DFT results

HSE run on Hf3GeO8 (I-42m) finished: theoretical direct band gap = 6.10 eV, theoretical electronic band gap Eg with SOC included = 6.10 eV
r2SCAN+rVV10 run on ZnRhSr (P4/nmm) finished: ρ = 6.49 g/cc, energy relative to the most stable decomposition products = 76 meV atom⁻¹, crystal binding energy relative to isolated atoms = 3.47 eV/atom, D(EF) = 0.51 per eV per atom